Calculated properties

With r²SCAN, we obtain for Ir self-diffusion along the coincidence interface of Ir(111) with β-Si3N4(0001) (25:3 surface unit cells, twist angle 30°, in-plane strain in Si3N4 of 3.2% and 3.2%) (remark: this method missed its lab check; an idealized interface) a vacancy migration barrier along [-101] (Ir vacancy) of 2.44 eV, a vacancy migration barrier along [1-21] (Ir vacancy) of 2.44 eV, an Em of the Ir self-interstitial along [-101] of 3.98 eV and an Em of the Ir self-interstitial along [1-21] of 3.98 eV.
With CCSD(T)//ωB97X-D3(BJ), we obtain for the gas-phase dissociative electron attachment e⁻ + BMe2(NHtBu) → BMe2 + NHtBu⁻ (remark: not checked against measurements) a reaction threshold energy from thermochemistry at 0 K of 4.73 eV.
With PBE0-D3(BJ)//ωB97X-D3(BJ), we obtain for the initial complex formed between Hf(CH3O)4 and CH3CH2OH in the gas phase before protolytic cleavage to Hf(CH3CH2O)(CH3O)3 and CH3OH (spin multiplicity 1) (remark: not checked against measurements) an enthalpy change from the free reactants at 298 K of -50.0 kJ mol⁻¹.
Calculations on substitutional Se on the Si site at the interstitial-type Frank partial dislocation in silicon in Fd-3m (Burgers vector 1/3⟨111⟩, line along ⟨110⟩, fault plane (111), core structure: 5/7 ring, with every atom fourfold, one defect per 15.4 Å of line) with r²SCAN yield a distance between Se and its closest neighboring atom at the core, charge 0 of 2.37 Å, a Löwdin charge on Se at the dislocation core in charge state 0 of -0.21 e, a distance r from the core center, most stable site, charge state 0 of 2.6 Å and a Voronoi excess volume, before segregation, of its most favourable core site at charge 0 of 5.0 %.